DFT-r2SCAN predicts that a neutral vacancy on the Y sublattice (next to 3 S and 3 Te) in Y3Te2S2 in P-1 (35-site supercell) has an average outward breathing displacement of the defect's nearest neighbours of 0.057 Å and a largest displacement of a host atom of 0.177 Å.
DFT-r2SCAN predicts that neutral antisite Cd on the Te sublattice in Cd3S2Te in P63mc (48-site supercell) has an average outward breathing displacement of the defect's nearest neighbours of 0.026 Å and a largest displacement of a host atom of 0.144 Å.